Calculated properties

Formula & Symmetry & Case & Theory & Remark & Result \\
\hline
molecular O$_2$ interstitial defect in amorphous InGaO (In/Ga = 1/2) & - & charge -1, as a superoxide ion, with O bonded to Ga at 2.00 Å, and O bonded to no metal & r²SCAN & a learned potential made the glass & bond distance R_O–O 1.318 angstrom; highest local vibrational mode frequency of the defect (harmonic, frozen host) 1184 cm^-1; average Bader charge of those O atoms -0.42 e \\
the gas-phase oxidative addition Ir(EtCp) + HI → IrH(EtCp)I & - & - & ωB97X-D3(BJ) & - & iodine–hydrogen distance across the broken bond in the product 2.94 angstrom; Mayer bond order of the broken I-H bond in the product 0.00; product Ir-I bond length (bond formed by the reaction) 2.55 angstrom; Ir-I Mayer BO (bond formed, product) 0.97; product Ir-H bond length (bond formed by the reaction) 1.60 angstrom; Ir-H Mayer BO (bond formed, product) 0.93 \\
two-atom system of uncharged Ga and Hf in free space & - & state: lowest found, energy reference: free atoms & scalar-relativistic Hartree-Fock & not checked against measurements & pair interaction energy at an interatomic distance of 0.35 Å 7834.6 eV; pair interaction energy at an interatomic distance of 0.4 Å 5277.0 eV; pair interaction energy at an interatomic distance of 0.45 Å 3688.4 eV; pair interaction energy at an interatomic distance of 0.5 Å 2648.0 eV; pair interaction energy at an interatomic distance of 0.6 Å 1418.8 eV; pair interaction energy at an interatomic distance of 0.7 Å 773.3 eV \\
O vacancy near the interface of SiO$_2$ on Si$_{0.75}$Ge$_{0.25}$(001) strained to Si & - & a-SiO$_2$ side, 2.7 Å from interface 1, site with 2 Si nearest neighbors & HSE06 & one site in one model & net spin magnetic moment in charge state +2 0.00 Bohr magnetons; R$_{min}$(Si-Si) across the vacancy (charge +2) 5.04 angstrom \\
freestanding (111)-oriented Hf$_{0.5}$Zr$_{0.5}$O$_2$ thin film 3 cation layers thick, cut from the ferroelectric orthorhombic Pca2_1 phase & - & c-axis polarization, alternating hafnium and zirconium planes, uncovered surfaces & one-shot HSE06 on r2SCAN+rVV10 orbitals and geometries & not checked against measurements & energy of the parent bulk crystal relative to the bulk monoclinic (P21/c) phase 66.1 meV per cation \\
gaseous ScOCl & - & name: chlorooxoscandium & ωB97M-V//ωB97X-D3(BJ) & - & positive-ion energy change on relaxing from the neutral's geometry -0.63 eV; ΔE$_{relax}$ (anion, neutral geometry → anion geometry) -0.10 eV \\
pristine (101) facet of anatase TiO$_2$ & - & ligand transfer O* + SF4 → O-SF3* + F*, which hands F to a top Ti atom (originally bonded to 5 O), simulation cell with a 1.55 nm² cross-section parallel to the surface & r2SCAN+rVV10 & not checked against measurements & reaction energy from the separated reactants to the product -1.08 eV; lowest reaction energy found among the sites, separated reactants to product -1.18 eV \\
perovskite SrZrO3 with 2 Ba for Sr in 8 formula units & - & one quasi-random cell, stress-free & LDA & not checked against measurements & E − 0.75 E(perovskite SrZrO$_3$) − 0.25 E(perovskite BaZrO$_3$) 42.6 meV per formula unit \\
aqueous cleavage of the Si-H bond of Si(SiH3)(NH2)(OH)-H (a cluster model of silicon with nitrogen) by F⁻ & - & with 3 extra explicit water molecules and 1 M etchant, via an associative route & LC-ωPBE-D3(BJ)/SMD//B3LYP-D4 & this method missed its lab check & Gibbs free energy change for forming the third intermediate (adduct) from the isolated reactants at 25 °C 30.1 kJ/mol; G(TS4) − G(separated reactants) for Si-H cleavage at 25 °C 74.7 kJ/mol; Gibbs energy of the fourth intermediate relative to the separated reactants (with the bond broken and a new group on the center, 25 °C) 39.5 kJ/mol; Gibbs energy change from the isolated reactants to the fifth transition state (H transfer) at 25 °C 42.6 kJ/mol; product-complex free energy at 25 °C, referenced to the free reactants -54.9 kJ/mol \\
cubic AlPt & P2$_1$3 & free-standing [110] nanowire (d = 1.2 nm), longitudinal transport at 300 K, one 54-atom Al$_{27}$Pt$_{27}$ unit per period & RPBE on rescaled r2SCAN geometries & not checked against measurements & G$_{ball}$ (ΔE$_F$ = -0.2 eV) 2.96 G₀; G$_{ball}$ (ΔE$_F$ = -0.1 eV) 3.08 G₀; G$_{ball}$ (ΔE$_F$ = +0.1 eV) 3.44 G₀; G$_{ball}$ (ΔE$_F$ = +0.2 eV) 3.32 G₀ \\
F-terminated Si(100)-(2×1) (one F per dimer atom) & - & Hf atom (in Cl3Hf; bonded to 3 Cl, and to 3 F of the surface) of reacted HfCl4 (split into Cl3FHf (with F from the slab, on F) and Cl (on Si)), adsorbed at a surface density of 0.85 × 10¹⁴ per cm² & r2SCAN+rVV10 & other products may be lower & distance from Hf to its nearest bonded Cl neighbour 2.30 angstrom; largest bonded Hf–Cl distance 2.36 angstrom; shortest Hf–F_surf bond distance 1.92 angstrom; longest Hf–F(surf) bond length 2.60 angstrom; height relative to the topmost heavy atom of the surface before adsorption 1.4 angstrom \\
acetylacetone (enol) adsorbed on hydroxylated bixbyite Y2O3(111), with 3.1 bridging OH per nm² & - & 0.52 intact molecules per nm² & rev-vdW-DF2//r2SCAN+rVV10 & not checked against measurements; at best metastable, as a reacted form is lower in r2SCAN+rVV10 & E$_{slab}$+ads − E$_{slab}$ − E$_{ads}$,free -1.26 eV \\
ferroelectric lithium tantalate & R3c & Ti substituting for Li & r²SCAN & the spin is unsure & unpaired-spin count for q = +3 0.0; unpaired-spin count for q = +2 1; unpaired-spin count for q = 0 1; unpaired-spin count for q = -1 0.0; m$_{loc}$(Ti), q = +2, PAW-sphere projection 0.74 Bohr magnetons; m$_{loc}$(Ti), q = 0, PAW-sphere projection 0.69 Bohr magnetons \\
SiH$_3$ on the (111) surface of rhodium precovered with 4.0 chlorine atoms per nm² & - & 1.01 nm² of surface per periodic cell & r2SCAN+rVV10//rev-vdW-DF2 & the same calculation in rev-vdW-DF2 missed its lab check on clean surfaces; an adsorbed state may be short-lived; the slab's lower magnetic state isn't used & formation energy ΔE$_f$ with respect to gaseous SiH$_4$ and H$_2$ -2.31 eV \\
alpha-cristobalite SiO$_2$ (101) surface, single silanol coverage 4.9 /nm² & - & reaction O-Hf(C5H5)(NMe2)2* + H2 → O-HfH(C5H5)(NMe2)* + HNMe2 (co-reactant's ligand exchange; following O-H* + HfCp(NMe2)3 → O-Hf(C5H5)(NMe2)2* + HNMe2; the grafted Hf is bonded to one O of the surface), cell cross-section 1.63 nm² parallel to the surface & RPBE//r2SCAN+rVV10 & r2SCAN+rVV10 missed its lab check on barriers; a lower path may exist & activation energy from the adsorbed state 1.37 eV; apparent barrier referenced to separated reactants 1.42 eV \\
gas-phase electron-impact dissociative ionization e + Co(CO)(NO)(OH$_2$) → Co(CO)(OH$_2$)⁺ + NO + 2e & - & - & B2GP-PLYP-D3(BJ)//ωB97X-D3(BJ) & not checked against measurements & thermochemical threshold at 0 K 7.13 eV \\
clean (100) surface of TiN & - & reaction MoCl5 → MoCl4* + Cl* at a full inhibitor layer of acetylacetone (enol) (bound by Hacac → C5H7O2* + ½ H2; 3.4 per nm²), less one molecule per cell,, cell footprint 1.78 nm² & r2SCAN+rVV10 & not checked against measurements; an unconfirmed saddle & transition-state energy referenced to the reactants at infinite separation -3.40 eV; activation barrier from the adsorbed state 0.39 eV; increase in TS energy caused by the inhibitor, relative to the uninhibited surface, each at its best site 2.23 eV \\
gaseous HfMe(OMe) & - & name: methoxo(methyl)hafnium & r2SCAN-D4//ωB97X-D3(BJ) & not checked against measurements & vertical IP 6.19 eV; adiabatic ionization potential 5.76 eV; vertical electron affinity 0.53 eV; adiabatic electron affinity E$_{ea}$ 0.58 eV; anion VDE 0.46 eV \\
dangling bond of Si3≡C• type near the SiO$_2$ interface with both polar faces of 4H-SiC (model 4) & - & 0.9 Å deep in 4H-SiC, interface 2, C-face (000-1) 4H-SiC/SiO$_2$ & HISS & one site in one model; shallow levels aren't counted & stable charge state at the VBM of 4H-SiC 0.00 e; q at E$_F$ = E$_{CBM}$ (4H-SiC) -1 e \\
two-atom system of uncharged Ga and Y in free space & - & lowest-lying state found, central collision (b = 0), energy in the centre-of-mass frame & scalar-relativistic Hartree-Fock & not checked against measurements & minimum internuclear distance at a collision energy of 1000 eV 0.611 angstrom; minimum internuclear distance at a collision energy of 3000 eV 0.4289 angstrom \\
P-covered Ru(0001) surface (atomic P adlayer) & - & 1.02 nm² of surface per periodic cell & optB88-vdW//rev-vdW-DF2 & - & average formation energy per adsorbate at a coverage of 1.0 nm⁻², relative to gas-phase PH$_3$ and H$_2$ -2.18 eV; average formation energy per adsorbate at a coverage of 3.9 nm⁻², relative to gas-phase PH$_3$ and H$_2$ -2.10 eV; average formation energy per adsorbate at a coverage of 5.9 nm⁻², relative to gas-phase PH$_3$ and H$_2$ -1.96 eV; average formation energy per adsorbate at a coverage of 7.9 nm⁻², relative to gas-phase PH$_3$ and H$_2$ -1.92 eV; average formation energy per adsorbate at a coverage of 9.8 nm⁻², relative to gas-phase PH$_3$ and H$_2$ -1.76 eV; average formation energy per adsorbate at a coverage of 11.8 nm⁻², relative to gas-phase PH$_3$ and H$_2$ -1.59 eV \\
cubic tantalum carbide & Fm-3m & random distribution of carbon vacancies, 12% of C sites, equivalent to 5.8 per 100 total lattice sites & LDA on PBEsol geometries & - & DOS at E$_F$ 0.31 states/(eV atom) \\
4H-silicon carbide & - & Au substituting for C, polytype 4H, h site of the C sublattice, defect charge +1 & PBEsol & from a small supercell, whose images affect the defect strongly & nearest-neighbor Au–Si distance 2.25 angstrom; radial force constant of the shortest Au–Si pair 15.3 eV/Å²; 2nd to 4th shortest Au–Si interatomic distance 2.28 angstrom; bond-stretching force constant between gold and each of its 2nd to 4th closest silicon atoms 12.1 eV/Å² \\
monoclinic IGZO & P2/m & Ag at an interstitial site, no cation disorder, lowest-energy geometry found on the diffusion pathway & DD-r2SCAN & a rival form or path lies close; not checked against measurements & algebraically smallest eigenvalue of P$_{ij}$, the elastic dipole tensor, in the +1 charge state with E$_F$ at the valence-band edge (positive if the crystal expands) 18.5 eV; median eigenvalue of P$_{ij}$ for q = +1 and E$_F$ = E$_v$ (positive = lattice expansion) 20.3 eV; largest elastic dipole eigenvalue at charge +1, Fermi energy at the valence-band maximum (positive if the lattice expands) 33.3 eV \\
N on O's site in amorphous In-Ga-Zn oxide (In:Ga:Zn = 5:1:3) & - & at an O site originally bonded to Zn at 1.99 Å, In at 2.08 Å, Zn at 2.12 Å, In at 2.19 Å & HSE06 (relaxed in HSE06) & a learned potential made the glass; not checked against measurements, and a related check on crystals missed; one site in one model; may include the glass's own relaxation & donor level (+1/0) below E$_c$ 0.44 eV; donor level (+1/0) above E$_v$ 1.73 eV \\
triply Si-backbonded Si dangling-bond defect with additional F close to where Al$_2$O$_3$ meets the (001) face of silicon & - & 0.6 Å into the silicon from its lower (001) interface with Al$_2$O$_3$ (interface 2) & HISS & one site in one model; the site was built around H, so may be tight; a lower structure may be missing; not checked against measurements & energy gain on capture of a free F atom (positive if bound) without change of the charge state 0 5.87 eV; binding energy relative to an isolated F atom with the Fermi level at the Si valence band maximum (positive = bound) 5.74 eV; E$_b$ vs. free F atom (E$_F$ at Si midgap, positive if bound) 5.87 eV; BE relative to gas-phase atomic F (E$_C$ − E$_F$ = 0 in Si, positive = favorable binding) 5.57 eV \\
bixbyite indium oxide & - & Ga substituting for In, site 8a, first shell 6 × O at 2.18 Å on average, μ$_i$ = μ$_i$(elemental) & r2SCAN with HSE06 band edges & not checked against measurements & formation energy with the Fermi level at midgap -0.16 eV; stable charge state q at midgap E$_F$ 0.00 e \\
TiO$_2$ in the rutile structure & - & (100) film strained 25% of the way to the lattice of SnO2, space group Pnn2, the ideal rutile cell's axes & r2SCAN+rVV10 & not checked against measurements & lattice parameter a 4.508 angstrom; b lattice parameter 4.625 angstrom; unit-cell dimension c 3.013 angstrom; volume per formula unit 31.41 Å³ \\
cubic palladium & Fm-3m & under (111)[11-2] shear, all other stress components relaxed & r²SCAN & a lower, probably false magnetic state was set aside & d(Pd–Pd) (most elongated Pd–Pd bond, shear strain γ = 0%) 2.765 angstrom; d(Pd–Pd) (most elongated Pd–Pd bond, shear strain γ = 1.4%) 2.781 angstrom; d(Pd–Pd) (most elongated Pd–Pd bond, shear strain γ = 3.5%) 2.806 angstrom; d(Pd–Pd) (most elongated Pd–Pd bond, shear strain γ = 5.2%) 2.827 angstrom; d(Pd–Pd) (most elongated Pd–Pd bond, shear strain γ = 7%) 2.848 angstrom; d(Pd–Pd) (most elongated Pd–Pd bond, shear strain γ = 10.5%) 2.889 angstrom \\
bare NiAl (110) substrate & - & Ti atom (bonded to 4 N, and to 2 Ni of the surface) of intact adsorbed Ti(NMe2)4, adsorbed at a surface density of 1.08 × 10¹⁴ per cm² & r2SCAN+rVV10 & - & distance from Ti to its nearest bonded N neighbour 1.90 angstrom; largest bonded Ti–N distance 2.21 angstrom; shortest Ti–Ni_surf bond distance 3.12 angstrom; longest Ti–Ni(surf) bond length 3.13 angstrom; height relative to the topmost heavy atom of the surface before adsorption 2.7 angstrom \\
Mg-doped m-HfO$_2$ (P21/c), 9.38 cat% Mg, with 4.69% compensating O vacancies & - & no applied stress, one SQS realization with cell contents Hf$_{29}$Mg$_3$O$_{61}$ & r²SCAN & - & orientationally averaged static dielectric constant, clamped cell 16.5; smallest principal component of the clamped static dielectric tensor 14.5; second-largest principal static permittivity at constant strain 17.2; largest principal static relative permittivity ε^S 17.9 \\
gaseous Ir(NO) & - & name: nitrosyliridium & ωB97M-V//ωB97X-D3(BJ) & not checked against measurements & vertical electron affinity 1.29 eV; adiabatic electron affinity E$_{ea}$ 1.37 eV; anion VDE 1.62 eV \\